DFT results

Al4P3As (P3m1)
functional: GGA-PBEsol
lowest Γ-point phonon frequency excluding acoustic modes (imaginary reported as negative): 65.74 1/cm
relative permittivity εr (electronic contribution, averaged over directions): 8.688
static refractive index n(0) averaged over directions: 2.947

AlB₄N₅ (I4̄m2, No. 119), under biaxial strain of -1.5% in the (001) plane
functional: r²SCAN
lowest Γ-point phonon frequency excluding acoustic modes (imaginary reported as negative): 252.2 1/cm
relative permittivity εr (electronic contribution, averaged over directions): 4.526
static refractive index n(0) averaged over directions: 2.127
ne − no: 0.026

Ni₂AlSi (Fm3̄m, No. 225)
functional: SevenNet-l3i5 (machine-learned potential)
lowest Γ-point phonon frequency excluding acoustic modes (imaginary reported as negative): 110.4 1/cm

Ag₂SCl₆ (C2/m, No. 12)
functional: r²SCAN
lowest Γ-point phonon frequency excluding acoustic modes (imaginary reported as negative): -25.77 1/cm